DFT results

HSE06 with spin–orbit coupling predicts that hole-type charge carriers in MgZrO₃ (R3̄) has a thermoelectric power (TEP) at 300 K with doping of 1e+18 per cubic centimetre of 820 uV/K, a thermoelectric power (TEP) at 300 K with doping of 1e+19 per cubic centimetre of 622 uV/K, a thermoelectric power (TEP) at 300 K with doping of 1e+20 per cubic centimetre of 423 uV/K and a thermoelectric power (TEP) at 300 K with doping of 1e+21 per cubic centimetre of 224 uV/K.
HSE06 with spin–orbit coupling predicts that n-type conduction in Ga₂TiO₅ (C2/c) has a thermoelectric power (TEP) at 300 K with doping of 1e+18 per cubic centimetre of -626 uV/K, a thermoelectric power (TEP) at 300 K with doping of 1e+19 per cubic centimetre of -427 uV/K, a thermoelectric power (TEP) at 300 K with doping of 1e+20 per cubic centimetre of -230 uV/K and a thermoelectric power (TEP) at 300 K with doping of 1e+21 per cubic centimetre of -57 uV/K.
r2SCAN with spin–orbit coupling predicts that n-type conduction in Li₅Pt₂H₉ (I4/mcm) (remark: The undoped crystal's own electrons and holes change the coefficient by 10 μV/K or more up to 10¹⁸ per cm³ at 300 K, up to 10¹⁹ at 600 K and up to 10²⁰ at 900 K, and the second set's often at heavier doping and lower temperature too. Those values hang on the gap, and on giving electrons and holes the same relaxation time. r2SCAN usually makes a gap too narrow. HSE06 gives these bands a gap of 0.78 eV) has a thermoelectric power (TEP) at 300 K with doping of 1e+18 per cubic centimetre of -273 uV/K, a thermoelectric power (TEP) at 300 K with doping of 1e+19 per cubic centimetre of -196 uV/K and a thermoelectric power (TEP) at 300 K with doping of 1e+20 per cubic centimetre of -60 uV/K.
r2SCAN with spin–orbit coupling gives holes in SrMg2N2 (P-3m1) a thermoelectric power (TEP) at 300 K with doping of 1e+18 per cubic centimetre of 684 uV/K, a thermoelectric power (TEP) at 300 K with doping of 1e+19 per cubic centimetre of 486 uV/K, a thermoelectric power (TEP) at 300 K with doping of 1e+20 per cubic centimetre of 291 uV/K and a thermoelectric power (TEP) at 300 K with doping of 1e+21 per cubic centimetre of 121 uV/K.
HSE06 gives hole-type charge carriers in SmCuSn (P6₃mc) a thermoelectric power (TEP) at 300 K with doping of 1e+18 per cubic centimetre of -13 uV/K, a thermoelectric power (TEP) at 300 K with doping of 1e+19 per cubic centimetre of -13 uV/K, a thermoelectric power (TEP) at 300 K with doping of 1e+20 per cubic centimetre of -12 uV/K and a thermoelectric power (TEP) at 300 K with doping of 1e+21 per cubic centimetre of 0 uV/K.
r2SCAN with spin–orbit coupling gives n-type conduction in ordered MgTe₀.₅Se₀.₅ (P3m1) a thermoelectric power (TEP) at 300 K with doping of 1e+18 per cubic centimetre of -305 uV/K, a thermoelectric power (TEP) at 300 K with doping of 1e+19 per cubic centimetre of -130 uV/K and a thermoelectric power (TEP) at 300 K with doping of 1e+20 per cubic centimetre of -34 uV/K.
r2SCAN with spin–orbit coupling predicts that n-type conduction in Na₂P₂S₆ (P2₁/m) has a thermoelectric power (TEP) at 300 K with doping of 1e+18 per cubic centimetre of -652 uV/K, a thermoelectric power (TEP) at 300 K with doping of 1e+19 per cubic centimetre of -454 uV/K, a thermoelectric power (TEP) at 300 K with doping of 1e+20 per cubic centimetre of -257 uV/K and a thermoelectric power (TEP) at 300 K with doping of 1e+21 per cubic centimetre of -75 uV/K.
r2SCAN with spin–orbit coupling predicts that n-type conduction in Y₃AgO₆ (P1̄) (remark: The undoped crystal's own electrons and holes change the coefficient by 10 μV/K or more up to 10¹⁸ per cm³ at 900 K, and the second set's often at heavier doping and lower temperature too. Those values hang on the gap, and on giving electrons and holes the same relaxation time. r2SCAN usually makes a gap too narrow. HSE06 gives these bands a gap of 2.47 eV) has a thermoelectric power (TEP) at 300 K with doping of 1e+18 per cubic centimetre of -590 uV/K, a thermoelectric power (TEP) at 300 K with doping of 1e+19 per cubic centimetre of -393 uV/K, a thermoelectric power (TEP) at 300 K with doping of 1e+20 per cubic centimetre of -204 uV/K and a thermoelectric power (TEP) at 300 K with doping of 1e+21 per cubic centimetre of -68 uV/K.